Simulation summary

Sc2Ir5GaSi2 [P4/mbm] by r²SCAN -> optical absorption per unit volume of a small spherical particle in water between 400 and 700 nm 15 μm²/μm³, optical absorption per unit volume of a small spherical particle in water between 700 and 1350 nm 3.4 μm²/μm³
triclinic KH2C10O8S4 [#2] by r²SCAN -> interband part of Im ε(ω) at a photon energy of 3 eV 1.3, interband part of Im ε(ω) at a photon energy of 5 eV 3.2
monoclinic RhOF [#4] by HSE -> calculated minimum direct band gap 1.66 eV
orthorhombic Nb2BaO4 [#57] by GW (G0W0@r2SCAN) -> calculated band-gap energy 1.38 eV